DFT (r2SCAN) predicts that an O atom (of a hydroxyl; neighbours Ga at 1.89 Å (which has 4 O), Zn at 2.02 Å (4 O); H at 0.973 Å; 0.97 Å from the defect) at interstitial H (charge +1; as a hydroxyl; nearest metals Ga at 2.4 Å, Zn at 2.5 Å, Ga at 2.7 Å, Ga at 3.4 Å and Zn at 3.5 Å) in a-InGaZnO4 (low density, 5.24 g/cc) (remark: not checked against measurements; a learned potential made the glass; without the cell's charged background, about 0.2 eV higher per unit of positive charge; with the core hole its sign may differ) has an initial-state O 1s core-level shift (CLS) from the mean O binding energy in the defect-free film of 0.44 eV and an O 1s BE shift (initial state only, same atom, defective minus pristine) of 0.73 eV.